{"formula": "gaseous InCl(OiPr)", "case": "name: chloro(isopropoxo)indium", "xc": "G0W0@ωB97X-D3(BJ)//ωB97X-D3(BJ)", "remark": "not checked against measurements", "binding energy of occupied level 7 (counted from the highest, with levels of like energy grouped) [eV]": 12.4, "binding energy of occupied level 8 (counted from the highest, with levels of like energy grouped) [eV]": 12.8, "binding energy of occupied level 9 (counted from the highest, with levels of like energy grouped) [eV]": 13.0, "binding energy of occupied level 10 (counted from the highest, with levels of like energy grouped) [eV]": 14.0, "binding energy of occupied level 11 (counted from the highest, with levels of like energy grouped) [eV]": 14.2, "binding energy of occupied level 12 (counted from the highest, with levels of like energy grouped) [eV]": 15.0}
{"formula": "α-Al2O3 (surface orientation (0001), no adsorbates)", "case": "ordered monolayer of the thiol C18H38S (R-SH → RS* + H*, R = octadecyl, H* on a surface anion), 3.41 × 10¹⁴ molecules/cm², 2 per cell", "xc": "rev-vdW-DF2", "remark": "not checked against measurements", "reaction energy per molecule (from the uncoated surface and the gas, negative if favourable) [eV]": -2.88, "reaction energy per area (from the uncoated surface and the gas, negative if favourable) [eV/nm²]": -9.8}
{"formula": "hydroxylated (0001) surface of hexagonal La2O3 with 10.0 OH groups per nm²", "case": "N atom (in C6H18N3Ta; bonded to 2 C and Ta; N-C 1.44 Å, N-Ta 2.08 Å; one of 2 alike) of the adsorbed product of the step O-H* + O-Ta(NMe2)4* → (O)2Ta(NMe2)3* + HNMe2 (earlier: Ta(NMe2)5 binds at O-H and loses NMe2 as HNMe2), surface concentration Γ = 0.83 nm⁻²", "xc": "HSE06 ΔSCF on r2SCAN+rVV10 geometries", "remark": "not checked against measurements; one of several forms of this termination; the surface is metastable, as it has a lower form; the product may have lower forms; a little less sure, as it converged slowly", "core-level N 1s binding-energy shift (relative to N bonded to 2 C and Ta in gaseous Ta(NMe2)5, a mean over 5 such atoms) [eV]": -2.14}
{"formula": "F-43m CdTe containing 4.5×10²⁰ cm⁻³ of Al_Cd defects (3.12% of Cd sites)", "case": "ordered neutral dopants, r2SCAN+rVV10 lattice parameters of the pristine host, spin-orbit coupling neglected", "xc": "HSE06 on r2SCAN geometries", "remark": "not checked against measurements; the sampled k-points may miss some valleys", "Fermi level above the conduction band edge (undoped host with as many electrons in jellium) [eV]": 1.051}
{"formula": "bare (100)-oriented TiN surface", "case": "ordered monolayer of the alcohol C4H10O (R-OH → RO* + ½ H2, R = butyl), 3.2 × 10¹⁴ molecules/cm², 2 per cell", "xc": "r2SCAN+rVV10 on rev-vdW-DF2 geometries", "remark": "this kind of calculation missed its lab check; such changes were mostly too negative", "change in work function on coating [eV]": 0.19}
{"formula": "the reaction CNH* → NH* + C* on Al-terminated D023-ZrAl3(110)", "xc": "rev-vdW-DF2", "C-N distance in the transition state (breaking bond) [Å]": 2.05, "magnitude of the transition state's imaginary frequency (rigid slab) [cm-1]": 415, "net Bader charge on the adsorbate in the transition state [e]": -3.22, "zero-point correction to the forward barrier [eV]": -0.08}
{"formula": "splitting of surface-bound SiI3N(CH3)2 into surface-bound N(CH3)2 and SiI3 on the Si-terminated (210) face of HfSi (b shortest, a longest)", "xc": "RPBE//rev-vdW-DF2", "remark": "not checked against measurements; an adsorbate has partly split", "reaction energy (each species adsorbed separately) [eV]": -0.59}
{"formula": "the reaction Ir(cyclo[CCHCHCHCH])(C2H4)2* → Ir(C2H4)2* + cyclo[CCHCHCHCH]* on Ir(100)", "xc": "harmonic transition-state theory on RPBE//rev-vdW-DF2", "remark": "a bond is so stretched that an adsorbate may be little more than its pieces", "log10 of the backward rate constant in s⁻¹ (300 °C, per site at unit coverages)": 6.4}
{"formula": "zinc-blende ZnSe", "case": "interstitial palladium atom (Pd(i)), each chemical potential set to the energy per atom of the pure element", "xc": "r2SCAN with HSE06 band edges", "remark": "a lower state may be missing; not checked against measurements", "formation energy with Fermi level in mid gap [eV]": 1.58, "most stable charge with Fermi level in mid gap [e]": 0.00}
{"formula": "N diffusion along the Σ7 (321)[-111] symmetric tilt grain boundary in bcc Mo", "xc": "PBEsol", "remark": "the same calculation in r2SCAN missed its lab check", "segregation energy from its most stable site in bulk Mo (negative if bound) [eV]": -1.71}
{"formula": "(CH3)3CNH2* → CH3C(CH2)(CH3)NH2* + H* on EtCp-precovered Rh(111) (1.9 EtCp/nm²)", "case": "surface cell area 1.57 nm²", "xc": "harmonic transition-state theory on optB88-vdW//rev-vdW-DF2", "remark": "the same calculation in rev-vdW-DF2 missed its lab check on clean surfaces' barriers; any barrier to entering the layer is left out; may be too fast, as any rise to the separated fragments isn't counted", "log10 of the reaction probability per collision from the gas (300 °C, if the layer doesn't block it)": -1.5}
{"formula": "wurtzite AlN", "sg": "P63mc", "case": "S on N's site next to a vacancy of Al, charge +1, spin 3/2, about Cs symmetry, nucleus: Al with 4 N at 1.88 to 1.89 Å, 1.88 Å from the atom with the most spin, mean of 2 alike, the higher in isotropic coupling's size of 2 such", "xc": "DD-PBE0 on HSE06 geometries", "remark": "the ground state is unsure; the isotropic part lacks core polarization", "isotropic ²⁷Al hyperfine coupling a [MHz]": -9.69, "axial ²⁷Al hyperfine coupling b (A∥ = a + 2b) [MHz]": 0.33}
{"formula": "Nb4N3", "sg": "I4/mmm", "case": "palladium atom occupying a niobium lattice site (PdNb), lowest of the nonequivalent sites, elemental-reference or zero-vacancy-energy bounds for the rich limits, equilibrium with other compounds disregarded", "xc": "optB86b-vdW on r2SCAN geometries", "remark": "not checked against measurements", "solution energy (Nb-rich, Pd from bulk Pd) [eV]": 2.64, "solution energy (N-rich, Pd from bulk Pd) [eV]": 0.63}
{"formula": "F-43m GaSb containing 2.7×10²⁰ cm⁻³ of C_Ga defects (1.56% of Ga sites)", "case": "ordered neutral dopants, r2SCAN+rVV10 lattice parameters of the pristine host, spin-orbit coupling neglected", "xc": "LAK on r2SCAN geometries", "remark": "not checked against measurements; one dopant per cell can't show mixed charge states", "number of free carriers per dopant in the host's bands": 0.00}
{"formula": "aqueous reaction of water with the SnO2 model cluster Sn(OH)3-OSn(OH)3 that breaks the Sn–O bond", "case": "pure-water hydrolysis, 6 explicit water molecules added", "xc": "LC-ωPBE-D3(BJ)/SMD//B3LYP-D4", "remark": "this method missed its lab check; the change with temperature is unreliable; a structure keeps a stray imaginary mode; the metal has fewer neighbors than in many solids, so may react far more easily than its film; the metal may hold too few waters; ωB97M-V's barriers on metals are below measured ones; forms with a further bridge, which can be much lower, were left out", "log10 of the Eyring rate per bond in s⁻¹ (80 °C, in pure water)": 4.2, "log10 of the Eyring rate per bond in s⁻¹ (160 °C, in pure water)": 5.6}
{"formula": "SiH4 adsorbed on Si-terminated IrSi(011) (axes b < a < c) precovered with 7.6 Si per nm²", "case": "1.57 nm² cell", "xc": "rev-vdW-DF2", "net Bader charge on the adsorbate [e]": -0.03, "work function change on adsorption [eV]": -0.04, "highest harmonic wavenumber of the adsorbate [cm-1]": 2175}
{"formula": "the first intermediate in the aqueous cleavage of the Hf-O bond of Hf(OH)3-OHf(OH)3 (a cluster model of HfO2) by F⁻", "case": "2 further explicit waters, etchant at 1 mol/L, a path on which the metal first binds the new group; at this point: with the bond whole and a new group other than water on the metal", "xc": "ωB97M-V/SMD//B3LYP-D4", "Hf-O Wiberg bond order (bond to the leaving group)": 0.79, "intrinsic atomic orbital charge on the central Hf [e]": 1.71, "intrinsic atomic orbital charge on the leaving O [e]": -0.89, "Hf-F Wiberg bond order (new bond)": 0.57}
{"formula": "amorphous In-Zn oxide (In:Zn = 1:3)", "case": "O atom (bonded to 1 In and 2 Zn; 2.94 Å from the defect) at an O vacancy with one H 3.9 Å away (charge -1; as H on metal; the missing O was bonded to 1 In and 3 Zn; the metals nearest to the vacant site are Zn at 1.5 Å, Zn at 1.7 Å, Zn at 1.8 Å, Zn at 2.6 Å and Zn at 2.9 Å)", "xc": "LAK on r2SCAN geometries", "remark": "such values missed their lab check; a learned potential made the glass; metals trap two of the electrons, and in HSE06 such forms are almost never as stable as charge +1", "quadrupole coupling C_Q of ¹⁷O [MHz]": 4.90}
{"formula": "HBr adsorbate on hydroxylated monoclinic ZrO2(-111) with surface densities of 2.3 nm⁻² terminal OH, 2.3 nm⁻² bridging OH and 2.3 nm⁻² H2O", "case": "coverage 0.75 × 10¹⁴ cm⁻², molecular state", "xc": "r2SCAN+rVV10", "remark": "at best metastable, as a reacted form is lower in r2SCAN+rVV10", "net Bader charge on the adsorbate [e]": 0.04, "vacuum level shift on adsorption [eV]": -0.23}
{"formula": "F adsorbed on clean cubic TaN(100), coverage 7.8 nm⁻²", "case": "reaction 1/2 F2(g) → F(surface), 0.77 nm² surface cell", "xc": "r2SCAN+rVV10", "remark": "not checked against measurements; r2SCAN+rVV10's magnetism here may be an artefact; the starting surface has a lower form", "mean reaction energy (from zero up to this coverage) [eV]": -4.77, "mean reaction energy (from 5.2 per nm² up to this coverage) [eV]": -4.57}
{"formula": "wurtzite gallium mononitride", "sg": "P6_3mc", "case": "hydrogen-lithium pair (H(i)–Li(Ga)), charge -1, atom: N with 1 H at 1.01 Å and 3 Ga at 1.95 Å, 1.0 Å from the defect", "xc": "r2SCAN ΔSCF", "remark": "such values missed their lab check", "core-level N 1s binding-energy shift (relative to the perfect crystal) [eV]": 0.52, "initial-state part of the N 1s shift (relative to the perfect crystal) [eV]": 0.05, "final-state (screening) part of the N 1s shift (relative to the perfect crystal) [eV]": 0.47}
{"formula": "amorphous InGaZnO4 generated with a cooling rate of 270 K/ps", "case": "metal atom (of those within 4 Å) whose 1s level changes most at interstitial H (charge +1)", "xc": "HSE06 on r2SCAN geometries", "remark": "such values missed their lab check, which had only other elements; a learned potential made the glass; most sites include a lasting rearrangement of the glass", "size of the quadrupole coupling C_Q of ¹¹⁵In (mean over 9 sites where that is In) [MHz]": 233, "size of the quadrupole coupling C_Q of ¹¹⁵In (lowest of 9 sites where that is In) [MHz]": 93, "size of the quadrupole coupling C_Q of ¹¹⁵In (highest of 9 sites where that is In) [MHz]": 336, "scatter (1σ) of the size of the quadrupole coupling C_Q of ¹¹⁵In (over 9 sites where that is In) [MHz]": 83, "size of the quadrupole coupling C_Q of ¹¹⁵In (mean over the 4 sites where it's bonded to 5 O) [MHz]": 204}
{"formula": "surface step Co(CH2CHCH2)* + H* → Co* + CH3CHCH2* on the Co/Si-terminated CoSi2(110) surface", "xc": "rev-vdW-DF2", "remark": "this method missed its lab check; the saddle is only one stage's, and another may be higher; DFT didn't follow the whole path", "activation barrier from the separately adsorbed reactants [eV]": 0.56}
{"formula": "4H-carborundum", "case": "magnesium-magnesium pair (MgSi–MgSi), Si h site and Si k site, spin polarization 3 μB at q=-1, 2 μB at q=-2, metastable atomic arrangement at q=-2", "xc": "r2SCAN", "remark": "the spin is unsure; the pair isn't bound at some charges; such values missed their lab check", "emission width at 0 K (electron capture at charge -1) [eV]": 0.32, "emission width at 0 K (hole capture at charge -2) [eV]": 0.26}
{"formula": "gaseous LaCp2H", "case": "name: bis(cyclopentadienyl)hydridolanthanum", "xc": "ωB97M-V//ωB97X-D3(BJ)", "remark": "not checked against measurements", "vertical ionization energy [eV]": 8.02, "adiabatic ionization energy (the cation is rearranged) [eV]": 6.58, "vertical electron affinity [eV]": 0.27, "adiabatic electron affinity [eV]": 0.39, "anion vertical detachment energy [eV]": 0.39}
{"formula": "the reaction Al(CH3)Cl* → AlCl* + CH3* on Al-terminated NiAl(100)", "xc": "rev-vdW-DF2", "remark": "this method missed its lab check", "activation barrier from the adsorbed reactant [eV]": 0.45}
{"formula": "zinc-blende gallium monophosphide", "sg": "F-43m", "case": "hafnium atom occupying a gallium lattice site (HfGa), 0 charge state, total spin 1/2, near-D2 geometry", "xc": "r2SCAN on HSE06 geometries", "net spin on all the Ga atoms [electrons]": 0.20, "net spin on all the Hf atoms [electrons]": 0.53, "net spin on all the P atoms [electrons]": 0.27}
{"formula": "the reaction AlH(CH3)2* → Al(CH3)2* + H* on Al-terminated γ-TiAl(110) precovered with 8.8 Cl per nm²", "case": "1.37 nm² cell", "xc": "harmonic transition-state theory on optB88-vdW//rev-vdW-DF2", "remark": "the same calculation in rev-vdW-DF2 missed its lab check on clean surfaces' barriers; the layer has a lower arrangement that the search missed; the surface itself rearranges; counts from the reactant's rearranged layer; the top may be too high, as its layer is in a higher form than the reactant's; the search may have missed a lower arrangement of the layer; may include a further rebuilding of the surface; the layer is metastable; any barrier to entering the layer is left out", "log10 of the reaction probability per collision from the gas (300 °C, if the layer doesn't block it)": 0.0}
{"formula": "cubic aluminium antimonide", "case": "interstitial argon atom (Ar(i))", "xc": "HSE06", "remark": "a lower state may be missing; this method missed its lab check", "only stable charge [e]": 0.00}
{"formula": "one Se atom on a free-standing trigonal-prismatic (1H) MoS2 monolayer with one upper-plane S atom exchanged for O", "xc": "r2SCAN+rVV10", "remark": "bonds of the sheet break open; new bonds form within the sheet; the atom probably desorbs more easily than it passes", "zero-point correction to the barrier to pass through the sheet from where it lands (from above) [eV]": 0.00}
{"formula": "diamond cubic Si", "sg": "Fd-3m", "case": "Zn on Si's site next to interstitial Cr, net spin 3 μB at charge +1 and 4 μB at charge 0", "xc": "DD-r2SCAN + one-dimensional multiphonon theory with HSE06 coupling", "remark": "other routes probably dominate; depends on where the coupling is taken; such values missed their lab check badly, and real capture can be far faster", "direct multiphonon capture cross-section at 300 K (hole capture at charge 0) [cm²]": 6.3e-20}
{"formula": "aqueous-phase Si–H bond scission by H2O with NH3 assistance in the Si model cluster SiH2(SiH3)-H", "case": "3 additional explicit H₂O, etchant at 1 mol L⁻¹, associative reaction path", "xc": "DLPNO-CCSD(T)/CBS//B3LYP-D4 plus ωB97M-V/SMD solvation", "remark": "this method missed its lab check", "Gibbs energy barrier at 25 °C (largest rise from the reactants or any minimum reached first) [kJ/mol]": 104.1, "log10 of the Eyring rate per bond in s⁻¹ (25 °C, 1 mol/L of etchant)": -5.4}